hydrogen abstraction from HCOOH* by iPr-amd* yielding HCOO* and HiPr-amd* on the (111) surface of copper, HiPr-amd: N,N'-diisopropylacetamidine, iPr-amd: N,N'-diisopropylacetamidinate by RPBE//rev-vdW-DF2 → activation energy relative to the separately adsorbed reactants 0.50 eV
Bi2PdO4 (bismuth palladium oxide) (I4cm), relaxed using the r2SCAN functional by r2SCAN meta-GGA (remark: it has a gap, or nearly one, in some functional, so may be no metal) → areal ballistic conductance for transport normal to the (001) plane 0.112 ×10¹⁵ S/m², areal ballistic conductance for transport normal to the (100) plane 0.0977 ×10¹⁵ S/m², areal ballistic conductance for transport normal to the (110) plane 0.0975 ×10¹⁵ S/m², areal ballistic conductance for transport normal to the (101) plane 0.112 ×10¹⁵ S/m², areal ballistic conductance for transport normal to the (111) plane 0.113 ×10¹⁵ S/m²
4H-silicon carbide, chlorine atom occupying a carbon lattice site (ClC), 4H polytype, charge 0, spin 1/2, on the hexagonal site of C, about Cs symmetry, nucleus: C with 4 Si at 1.88 to 1.89 Å, 4.38 Å from the atom with the most spin by r2SCAN on HSE06 geometries → net spin within the atom's Voronoi cell 0.017 electrons
gaseous tetrakis(dimethylamido)tin (Sn(NMe2)4), Sn atom (bonded to 4 N), isolated molecule by HSE06 ΔSCF on r2SCAN+rVV10 geometries → core-level Sn 3d5/2 binding-energy shift (relative to Sn bonded to 4 C in gaseous SnMe4) 0.30 eV
ZnMe2 adsorbed on bare Ge(100), with buckled dimers (p(2×2)), molecular adsorbate, areal density 0.78 nm⁻² by HSE06-D3//r2SCAN+rVV10 (remark: the same calculation in r2SCAN+rVV10 missed its lab check; at best metastable, as a reacted form is lower in r2SCAN+rVV10) → E_slab+ads − E_slab − E_ads,free -0.82 eV
IGZO (P2/m), phosphorus atom occupying an oxygen lattice site (PO), ordered-cation cell, O site, neighbours 2 Ga + 2 Zn, d_avg = 2.03 Å, M = 0 μB (q = +1), M = 1 μB (q = 0), metastable at q = +1 by HISS (remark: one charge is never the lowest (negative U); one vibration describes it poorly; from an extrapolated curve; such barriers missed their lab check, and real ones can be far lower) → classical barrier to electron trapping by the defect in charge state +1, from configuration-coordinate curves 0.41 eV, Marcus barrier for conduction-band electron capture by the +1 charge state 0.11 eV
a-InGaZnO (In:Ga:Zn = 3:2:1), Zn atom (bonded to 4 O and 2 H; to 4 O without the defect; 1.89 Å from the defect) at an O vacancy holding two H (charge 0; as two H on metals; the missing O was bonded to 2 In, 1 Ga and 1 Zn; nearest metals Zn at 1.9 Å, Ga at 2.1 Å, In at 2.5 Å, In at 3.1 Å and In at 3.6 Å) by r2SCAN meta-GGA (remark: such values missed their lab check; a learned potential made the glass) → nuclear quadrupole coupling constant C_Q of ⁶⁷Zn 17.2 MHz, electric-field-gradient (EFG) asymmetry η 0.69
a-InGaZnO (In:Ga:Zn = 2:1:1), 11 O atoms (those within 4 Å of the defect) at an O vacancy (charge 0; the missing O was bonded to 3 In and 1 Ga; nearest metals In at 1.5 Å, In at 1.9 Å, Ga at 2.4 Å, In at 2.8 Å and Zn at 3.2 Å) by r2SCAN meta-GGA (remark: not checked against measurements; a learned potential made the glass; includes a lasting rearrangement of the glass) → average initial-state O 1s core-level binding energy shift relative to the same atoms in the defect-free structure 0.28 eV